Calculated properties

BiCrKO3 (Imm2, No. 44)
functional: PBE
remark: doubtful: it includes the strain energy of another functional's geometry
formation energy: -1.23 eV/atom

ordered Cd0.4Zn0.6O (R3m, No. 160)
functional: PBEsol
formation energy: -1.25 eV/atom

As2Ga3P (P6_3mc, No. 186)
functional: r²SCAN+D3(BJ)
remark: doubtful: it includes the strain energy of another functional's geometry
formation energy: -0.45 eV/atom

Cd2Pb2SnTe5 (R3m, No. 160)
functional: PBEsol
formation energy: -0.31 eV/atom

ordered Hf0.5Ti0.5I4 (P2, No. 3)
functional: r2SCAN
remark: doubtful: it includes the strain energy of another functional's geometry
formation energy: -1.13 eV/atom

CaO6PbZr2 (P4/mmm, No. 123)
functional: PBE
remark: doubtful: it includes the strain energy of another functional's geometry
formation energy: -2.77 eV/atom

GaO3Ti (R3c, No. 161)
functional: LDA
formation energy: -2.60 eV/atom

Mn3SnC (Pm-3m)
functional: SevenNet-l3i5 (machine-learned potential)
formation energy: -0.09 eV/atom

ordered Hg0.5Zn0.5Te (P3m1, No. 156), P3m1 order with 17% unlike pairs
functional: PBE
formation energy: -0.29 eV/atom

IrO4Rh (Cmmm, No. 65)
functional: LDA
remark: doubtful: it includes the strain energy of another functional's geometry
formation energy: -1.24 eV/atom

CuLi2NaS2 (P-6m2, No. 187)
functional: SevenNet-0 (machine-learned potential)
formation energy: -0.74 eV/atom

ordered Ge0.875Sn0.125 (P3m1, No. 156)
functional: PET-OMat-S (machine-learned potential)
formation energy: 0.03 eV/atom

Ti3Zr2N5 (R-3m)
functional: MACE-MPA-0 (machine-learned potential)
formation energy: -1.72 eV/atom

BrGaMnSe2 (P2/m, No. 10)
functional: PET-OMat-S (machine-learned potential)
remark: not the ground state
formation energy: -0.39 eV/atom

AuYTe2 (R3m)
functional: PBE
formation energy: -0.75 eV/atom

Ba2FeTe3 (P-6)
functional: PBEsol
formation energy: -0.64 eV/atom

PtIrGeSi (Pmn21)
functional: revPBE
remark: doubtful: it includes the strain energy of another functional's geometry
formation energy: -0.47 eV/atom

As2Cu4Hf3 (P-62m, No. 189)
functional: PET-OMAD-S (machine-learned potential)
formation energy: -0.52 eV/atom

HfNb3O8 (Cm)
functional: PBE
remark: doubtful: it includes the strain energy of another functional's geometry
formation energy: -2.68 eV/atom

Hf2O8TaZr (Pmm2, No. 25)
functional: r2SCAN
remark: doubtful: it includes the strain energy of another functional's geometry
formation energy: -3.51 eV/atom

HfNi6V (P-6m2, No. 187)
functional: MACE-MPA-0 (machine-learned potential)
formation energy: -0.34 eV/atom

stannite-type Cu2MnS4Sn
functional: LDA
formation energy: -0.47 eV/atom

SrIn2Si2 (I4/mmm)
functional: PET-OMat-S (machine-learned potential)
formation energy: -0.09 eV/atom

ZrHf3N4 (C2/m)
functional: PET-OMat-S (machine-learned potential)
formation energy: -1.82 eV/atom